Calculations on the band of the bend of OH bonded to two Zn (the higher in wavenumber of 2 such; one mode per cell) at the reacting site after the step O-H* + O-WF5* → (O)2WF4* + HF (earlier: WF6 binds at O-H and loses F as HF) on amorphous InGaZnO4 surface model (OH coverage = 6.9 nm⁻²) (A_cell = 1.2 nm²) with DFT-PBEsol (remark: not checked against measurements; one small patch, and a learned potential made the glass; the product may have lower forms; rough, from few k-points) yield an infrared band strength per cell, summed over the two in-plane axes of 170 km/mol. Calculations on the band of the O-H stretch of hydrogen-bonded OH bonded to two Al (the higher in wavenumber of 2 such; one mode per cell) at the reacting site before the step O-H* + O-Hf(OH)3* → (O)2Hf(OH)2* + H2O (earlier: HfCl4 binds at O-H and loses Cl as HCl, then H2O replaces the grafted group's Cl with OH, releasing HCl (three times)) on hydroxylated α-Al2O3(0001) surface with 15.3 bridging OH groups per nm² (A_cell = 1.4 nm²) with rev-vdW-DF2 (remark: not checked against measurements) yield an IR intensity per cell from the dynamic dipole normal to the surface of 97 km/mol. With r2SCAN+rVV10, we obtain for the band of the umbrella of CH3 bonded to C (one mode per cell) at the reacting site after the step Hf-O-H* + ZnEt2 → Hf-O-ZnEt* + C2H6 (earlier: HfCl4 binds at O-H and loses Cl as HCl, then H2O replaces the grafted group's Cl with OH, releasing HCl (three times)) on Q³ α-cristobalite SiO2(101) surface (4.9 SiOH nm⁻²) (A_cell = 1.6 nm²) (remark: not checked against measurements; the product may have lower forms) an IR intensity per cell from the dynamic dipole normal to the surface of 0.2 km/mol. With rev-vdW-DF2, we obtain for the band of the rock of CH3 bonded to Mo and Si (the 2nd highest in wavenumber of 3 such; 2 modes per cell) at the reacting site before the step Cl* + SiMe3* → SiMe3Cl (earlier: SiMe3Cl dissociates at its bond to Cl) on Mo(110) (clean) (A_cell = 1.1 nm²) (remark: not checked against measurements) an IR intensity per cell from the dynamic dipole normal to the surface of 0.3 km/mol.